Simulation summary

Task: estimate the rev-vdW-DF2 result for CH3NCH2* → CH2NCH2* + H* on the Mo/N-terminated β-Mo2N(001) surface.
Answer: C-H distance in the transition state (breaking bond) 1.56 Å, magnitude of the transition state's imaginary frequency (rigid slab) 854 cm-1, net Bader charge on the adsorbate in the transition state -0.94 e and zero-point correction to the forward barrier -0.13 eV

Q: What does RPBE//rev-vdW-DF2 give for Co(EtCp) adsorbed on Si-terminated CoSi2(111) precovered with 16.1 Si per nm² (1.49 nm² surface supercell) (remark: the same calculation in rev-vdW-DF2 missed its lab check on clean surfaces)?
A: The formation energy (against Co(s), CH4(g) and H2(g)) is 7.30 eV.

Q: What does HSE06 on r2SCAN geometries give for an O atom (bonded to 1 In, 2 Ga and 1 Zn; 3.84 Å from the defect) at an O vacancy (charge +2; the missing O was bonded to 1 In, 1 Ga and 1 Zn; nearest metals In at 2.1 Å, Ga at 2.3 Å, Zn at 2.4 Å, In at 3.0 Å and In at 3.4 Å) in amorphous InGaZnO4 (remark: such values missed their lab check; a learned potential made the glass)?
A: The quadrupole coupling C_Q of ¹⁷O is -2.66 MHz.

Task: estimate the r2SCAN-D4/SMD//B3LYP-D4 result for the GeH3-H + HO2⁻ reaction (Ge–H oxidation in water) (microsolvated by 3 additional waters, 1 mol/L etchant, concerted oxidation) (remark: this method missed its lab check; ωB97M-V's barriers for Ge and SiGe are far above those from measured etch rates).
Answer: Gibbs energy barrier at 25 °C (largest rise from the reactants or any minimum reached first) 85.6 kJ/mol and log10 of the Eyring rate per bond in s⁻¹ (25 °C, 1 mol/L of etchant) -2.2

Q: What does HSE06 ΔSCF on r2SCAN geometries give for the Si-O pair (Si_Ga–O_As) in gallium arsenide GaAs (charge 0, atom: O with 1 Si at 1.62 Å and 1 Ga at 1.97 Å, part of the defect) (remark: such values missed their lab check; one k-point can split like atoms by about 0.3 eV)?
A: The core-level O 1s binding-energy shift (relative to O on As's site at charge +1) is -0.38 eV.

Q: What does BEEF-vdW on rescaled rev-vdW-DF2 geometries give for W substituting for one Rh atom in the first layer of the Rh(111) surface (remark: the same calculation in rev-vdW-DF2 missed its lab check on pure metals)?
A: The substitution energy (W taken from solid W, Rh returned to solid Rh) is -0.47 eV and the segregation energy (from the like site 4.3 Å deep, negative if this site is favored) is 0.57 eV.

Task: estimate the r2SCAN ΔSCF on r2SCAN+rVV10 geometries result for a surface Si atom (bonded to 3 N, and to O of the adsorbate; 1.4 Å below the adsorbate-free surface's top heavy atom) beside reacted atomic O (turned into H2NO (with NH2 from the slab, on Si)) on β-Si3N4(0001) termination carrying 6.0 NH2 + 6.0 NH per nm² (surface coverage 0.67 nm⁻²) (remark: its lab check passed, but had no case like this; other products may be lower).
Answer: core-level Si 2p3/2 binding energy (from the vacuum level of the adsorbate-free surface, calibrated to one measured line) 105.06 eV, core-level Si 2p3/2 binding-energy shift (relative to the substrate's own line) 0.39 eV, initial-state part of the Si 2p3/2 shift (relative to the substrate's own line) 0.14 eV and final-state (screening) part of the Si 2p3/2 shift (relative to the substrate's own line) 0.25 eV

Task: estimate the r2SCAN+rVV10//rev-vdW-DF2 result for CHNC(CH3)NCH adsorbed on CoAl(110) exposing both Al and Co atoms (remark: the same calculation in rev-vdW-DF2 missed its lab check; the slab's lower magnetic state isn't used).
Answer: formation energy (against CH4(g), NH3(g) and H2(g)) 4.88 eV